DFT results

## monoclinic YScTa<sub>2</sub>Ir<sub>4</sub>Sb<sub>4</sub> (space group #6)
r2SCAN results
hole mass (harmonic mean over directions): 0.680 m_e

## trigonal CsScCdCl<sub>6</sub>(11-20) (space group #149), film 6.7 angstroms in thickness
HSE06 results
electron affinity: 3.2 eV

## tetragonal Al<sub>2</sub>SSe<sub>2</sub> (space group #109), neutral sulfur vacancy, 30-atom supercell, referenced to the pure elements
PBEsol results
formation energy: 3.2 eV

## trigonal LiGeBiTe<sub>3</sub>(11-20) (space group #156), film 4.3 angstroms in thickness
LAK results
electron affinity: 3.4 eV